Computed values

At the DFT-PBEsol level, Ba2LaRuO6 (P-1) (+2% uniaxial strain along [100]) shows a longest Ru bond length in the first coordination shell of 1.955 Å and a strain averaged over the two transverse directions of -0.923 %.